Calculated properties

compound; symmetry; case; theory; remark; result
CH₃N(CH₃)CH₂C(CH₃)O_ads on copper (111); -; -; detailed balance with unit sticking on r²SCAN+rVV10//rev-vdW-DF2; the same calculation in rev-vdW-DF2 missed its lab check on binding energies; "log10(k_des/s⁻¹) at 200 °C 5.9; log10(k_des/s⁻¹) at 300 °C 8.0; log10(k_des/s⁻¹) at 400 °C 9.4"
gas-phase reaction Zr(iPr)Cl3 → ZrHCl3 + propene; -; -; r²SCAN-D4//PBE0-D3(BJ); not checked against measurements; enthalpy of reaction at 298 K 134.5 kJ/mol
Sr-Si co-doped wurtzite AlN with 12.5% Sr and 12.5% Si on the cation sites; -; fully relaxed, single Al₃₆Sr₆Si₆N₄₈ SQS; HSE06 hybrid DFT; the same calculation in r2SCAN+rVV10 missed its lab check; electromechanical coupling coefficient k_t² 3.8 %
ZrAu₃; Pmmn; top-surface normal (110), J ∥ [001], single crystal, p = 0, b > a setting; r²SCAN + a Boltzmann size-effect model; "not checked against measurements; its bulk resistivity comes from a calculation that missed its lab check"; "square-wire resistivity at 295 K and 5 nm linewidth 78.2 μΩ cm; square-wire resistivity at 295 K and 10 nm linewidth 59.9 μΩ cm; square-wire resistivity at 295 K and 20 nm linewidth 50.8 μΩ cm"
reaction Cu(dmap)2* → Cu(dmap)* + dmap* on Al-terminated θ-CuAl2(001) precovered with 5.5 CH3 per nm²; -; 1.83 nm² cell, dmap: 1-dimethylamino-2-propoxide; RPBE//rev-vdW-DF2; "the surface itself rearranges; the layer rearranges into a higher form than its reference, and a lower one may exist"; "E_a from the adsorbed reactant 0.16 eV; transition-state energy relative to the gas-phase reactant -0.37 eV"
Si₀.₅Ge₀.₅(100)-(2×1), with one F on each dimer atom; -; etch step H(g) → H (on its neighbour Si), with the surface's Ge-Si parted (the first reaction of H• near the Ge-Si back bond of (*Si)2(*SiF)GeF), at a site where one Si atom starts bonded to Si at 2.35, Ge at 2.39, Ge at 2.40, Ge at 2.40 Å, 1.22 nm² cell; HSE06-D3(BJ)//r²SCAN+rVV10; "not checked against measurements; one random arrangement of the alloy"; energy of reaction, separated reactants to product -1.10 eV
InGaZnO₄ quenched into the amorphous state at 3 K ps⁻¹; -; "O atom (bonded to 1 In, 1 Ga and 1 Zn; to 2 In, 1 Ga and 1 Zn without the defect; 3.60 Å from the defect) at an O vacancy holding two H (charge +2; as one H on metal and a hydroxyl; the missing O was bonded to 2 In, 1 Ga and 1 Zn; nearest metals Ga at 1.9 Å, Zn at 2.1 Å, In at 2.3 Å, In at 2.5 Å and Zn at 3.3 Å)"; LAK on r²SCAN geometries; "such values missed their lab check; a learned potential made the glass"; ¹⁷O QCC (C_Q) 3.95 MHz
splitting of the SiHF-Si bond by H2O at a (100)-type edge atom of a water-solvated ten-atom silicon cage with dangling bonds saturated by hydrogen; -; associative mechanism, in pure water, 3 extra water molecules treated explicitly; LC-ωPBE-D3(BJ)/SMD//B3LYP-D4; "this method missed its lab check; the change with temperature is unreliable"; "log10 k (Eyring, per bond, k in s⁻¹, 80 °C, pure water) -2.0; log10 k (Eyring, per bond, k in s⁻¹, 160 °C, pure water) -0.8"
wurtzite gallium(III) nitride; P6₃mc; Sb_N center, net spin moment: 1 μB for charge +3, 2 μB for charge +2; HSE06 hybrid DFT; "the spin is unsure; a lower electronic state was found; one vibration describes it poorly; such barriers missed their lab check, and real ones can be far lower"; ΔE_b for hole capture, q = +2 (classical, from potential energy curves along the configuration coordinate) 0.29 eV
rock salt AlN with Ga on 33.3% of the cation sites; -; stress-free, one quasi-random Al32Ga16N48 cell; r²SCAN+rVV10; -; a lattice parameter 4.097 Å
H-covered Si(001)-2×1, with one As atom in the nearest like top site that isn't bonded to the site; -; reaction H* + H* → H2(g) (recombinative desorption) at neighbouring atoms of two dimers in one row (Si-H and Si-H), no H on As, 2.36 nm² cell; rev-vdW-DF2//r²SCAN+rVV10; not checked against measurements; "reaction energy ΔE_r to the isolated products 2.24 eV; reaction energy to the adsorbed products, before desorption 2.16 eV; desorption energy of the gaseous product 0.08 eV"
the gas-phase abstraction WOF4 + H → WOF3 + HF; -; -; PBE0-D3(BJ)//ωB97X-D3(BJ); "the same calculation in ωB97M-V missed its lab check on transition metals' reaction enthalpies; strong spin-orbit coupling is left out"; ΔH_rxn at 298 K -23.4 kJ/mol